Ge2SSe in P21/m, sheet, 2 layers / GLLB-SC / hole effective mass (harmonic mean over directions): 0.353 m_e
In3Ga3Se4Te2 in Cm, No. 8, sheet, number of layers: 1 / revPBE+D3(BJ) / hole effective mass (harmonic mean over directions): 0.278 m_e
Au3NbSe2S2 in Cmm2 / DFT-r2SCAN / hole effective mass (harmonic mean over directions): 0.469 m_e / Voigt–Reuss–Hill shear modulus: 18.53 GPa / Young's modulus (Voigt–Reuss–Hill average): 47.48 GPa / Γ-point frequency of the computational cell's topmost phonon branch: 369.9 1/cm
ordered GaP0.4As0.6 in Imm2, No. 44 / PBEsol+D3 / hole effective mass (harmonic mean over directions): 0.139 m_e
ordered BaHf0.75Zr0.25S3 in P-1, No. 2 / DFT-PBEsol / hole effective mass (harmonic mean over directions): 0.337 m_e / formation energy referenced to the Pnma phases of BaZrS3 and BaHfS3: -0.062 meV atom⁻¹
RbAgC2N2 in R-3, No. 148 / revPBE (remark: doubtful) / hole effective mass (harmonic mean over directions): 3.106 m_e
HgGeSe2 in Pmn21 / DFT-PBEsol / hole effective mass (harmonic mean over directions): 0.269 m_e
Cs3RbWSeO6 in P3 / DFT (LDA) (remark: doubtful) / hole effective mass (harmonic mean over directions): 1.078 m_e
TlF-I in P4/nmm, No. 129, sheet, layer count 4 / DFT (LDA) (remark: doubtful) / hole effective mass (harmonic mean over directions): 1.120 m_e
YCl3 in C2/m, No. 12, sheet, number of layers: 1 / r2SCAN+D3(BJ) / hole effective mass (harmonic mean over directions): 2.942 m_e
CdMnBr2Cl2, sheet / PBE+U / hole effective mass (harmonic mean over directions): 1.593 m_e / largest atomic spin magnetic moment: 4.591 μB
BiBr3 in C2/m, No. 12, sheet, number of layers: 1 / PBEsol+D3(BJ) / hole effective mass (harmonic mean over directions): 2.669 m_e
Pb4SeSTe2 in P2/m / DFT-PBEsol / hole effective mass (harmonic mean over directions): 0.102 m_e / formation energy referenced to the R-3m phases of Pb2SeTe and Pb2STe: 2.600 meV atom⁻¹
4H-GaSe, sheet, layer count 2 / GLLB-SC / hole effective mass (harmonic mean over directions): 2.071 m_e
alpha-cristobalite SiO2 / revPBE / hole effective mass (harmonic mean over directions): 1.855 m_e
YAlO3 in R32 / rSCAN (remark: doubtful) / hole effective mass (harmonic mean over directions): 1.701 m_e
hexagonal MoTe2, sheet, number of layers: 1 / rVV10 / hole effective mass (harmonic mean over directions): 0.703 m_e
SnSi2O6 in C222, No. 21 / DFT-PBE (remark: doubtful) / hole effective mass (harmonic mean over directions): 1.989 m_e
ordered AlSe0.5S0.5 in P63mc, No. 186, sheet, number of layers: 1 / PBE+D3(BJ) (remark: doubtful) / hole effective mass (harmonic mean over directions): 3.000 m_e
BiSbSeTe2 in Pm, No. 6, sheet, number of layers: 1 / rev-vdW-DF2 (remark: doubtful) / hole effective mass (harmonic mean over directions): 0.445 m_e
AlBPN in Pmc21, No. 26 / DFT-PBEsol / hole effective mass (harmonic mean over directions): 0.362 m_e / formation energy referenced to the Pmc21 phases of AlBN2 and AlBP2: 111.4 meV atom⁻¹
SnGe2O6 in C2, No. 5 / optB86b-vdW / hole effective mass (harmonic mean over directions): 2.205 m_e
CdInGaO4 in Imma, No. 74 / DFT-PBE (remark: doubtful) / hole effective mass (harmonic mean over directions): 1.445 m_e
ordered Sc0.8In0.2N in Immm, No. 71 / DFT-PBEsol / hole effective mass (harmonic mean over directions): 0.521 m_e
B2CSe in R3m, No. 160 / DFT (LDA) / hole effective mass (harmonic mean over directions): 0.362 m_e
Hf3S5Se in R3, No. 146, sheet, layer count 3 / DFT-r2SCAN / hole effective mass (harmonic mean over directions): 0.273 m_e
BiSb3S4Br4 in Pm, No. 6 / PBE+D4 / hole effective mass (harmonic mean over directions): 0.754 m_e
Al3As2P in I-4m2, No. 119 / DFT-PBEsol / hole effective mass (harmonic mean over directions): 0.283 m_e / Γ-point frequency of the computational cell's topmost phonon branch: 423.4 1/cm
CaH2O2 in P-3m1, No. 164, sheet, number of layers: 1 / r2SCAN+D3(BJ) / hole effective mass (harmonic mean over directions): 1.347 m_e
ScInAl2O6 in Cm, No. 8 / DFT-PBEsol (remark: doubtful) / hole effective mass (harmonic mean over directions): 3.485 m_e
In6Al2As5PSb2 in Imm2 / DFT-r2SCAN / hole effective mass (harmonic mean over directions): 0.087 m_e / formation energy referenced to the Amm2 phases of In3AlP3Sb and In3AlAs3Sb: 1.406 meV atom⁻¹
ordered Al0.75Ga0.25P in P-43m, No. 215 / DFT-PBEsol / hole effective mass (harmonic mean over directions): 0.312 m_e / Γ-point frequency of the computational cell's topmost phonon branch: 433.7 1/cm